## beta-trisilicon tetranitride (P6$_{3}$/m), (0001) surface, 5.8-Å-thick slab
PW91 results
conduction band minimum below the vacuum level: 3.9 eV
measured: Si3N4 (amorphous): electron affinity 2.1 eV

## orthorhombic dibismuth triselenide (Bi$_{2}$Se$_{3}$) (Pnma), neutral Bi on the Se site (site 2 of 3), 40-atom supercell, Bi-rich conditions
PBE+D3(BJ) results
ΔE$_{f}$: 1.0 eV

## rhombohedral CdPbTe$_{2}$ (R$\bar{3}$m), (11$\bar{2}$0) surface, 6.6-Å-thick slab
GGA-PBE results
conduction band minimum below the vacuum level: 4.4 eV

## InAl2P3 (Cm), Hf substituting for In (site 2 of 2), 1 in 6
HSE results
remark: doubtful
total spin moment per cell: 1 μ_B
largest local magnetic moment (spin contribution): 0.430 μ_B

## orthorhombic Co$_{2}$Ge$_{3}$Hf$_{3}$ (Cmcm), (001) surface, 6.6-Å-thick slab
GGA-PBEsol results
N(E) within ~0.2 eV of E$_{F}$: 0.968 states/eV per atom

## Heusler AlAu$_{2}$Mn, (110) surface, 6.7-Å-thick slab
GGA-PBEsol results
γ$_{surf}$: 1.2 J m⁻²

## aluminium nitride (AlN), 2D sheet
WC results
conduction band minimum below the vacuum level: 2.4 eV

## monoclinic Al$_{5}$As$_{4}$GaP$_{2}$ (Cm), (010) surface, 12.0-Å-thick slab
HSE06@PBE results
calculated E$_{g}$ (direct): 2.224 eV

## LiYNCl (R3m), (11-20) surface, 7.0 Å film
GGA-PBE results
average nearest-neighbour interatomic distance: 2.188 Å
distance between the top and bottom atomic planes of the slab: 5.794 Å
minimum interatomic distance: 2.017 Å

## tetragonal Ge$_{3}$Hf$_{2}$O$_{16}$SiZr$_{2}$ (P$\bar{4}$m2)
GGA-PBEsol results
E$_{mix}$ (ref. HfZrSi$_{2}$O$_{8}$ and HfZrGe$_{2}$O$_{8}$, both I$\bar{4}$m2): 4.376 meV/atom

## orthorhombic B$_{2}$CoFe$_{2}$Ni (Fmm2), (110) surface, 7.0-Å-thick slab
LDA results
remark: doubtful
magnetization M: 0.8 μB/atom

## triclinic AlCu (P$\bar{1}$), Ag incorporated on the Cu sublattice (site 1 of 3), Ag doping level: 6.67%
GGA-PBEsol results
unit-cell parameter a: 4.078 Å
lattice parameter b: 6.355 Å
unit-cell parameter c: 6.370 Å
mean dopant–neighbour distance over the 10 closest atoms: 2.607 Å
relative change in mean atomic volume: 1.749 %

## tetragonal CaIn$_{2}$Si$_{2}$ (P4mm)
PET-OMat-S (machine-learned potential) results
compression modulus: 42 GPa

## trigonal AlGa$_{3}$N$_{4}$ (P3m1)
r²SCAN results
calculated band-gap energy: 3.0 eV
measured: Al0.25Ga0.75N (alloy): optical gap 4.2 eV (film, nanostructure, 10 K, approximate absorption edge, waveguide layer in GaN quantum dot heterostructure, photoluminescence excitation)

## Sn2GeSi21 (Cm)
GGA-PBEsol results
average distance from Sn to its 4 nearest neighbors: 2.531 Å
average distance from Ge to its 4 nearest neighbors: 2.370 Å

## B1 lead monoselenide, (110) surface, 8.6-Å-thick slab
GGA-PBEsol results
E$_{vac}$ − E$_{VBM}$: 4.7 eV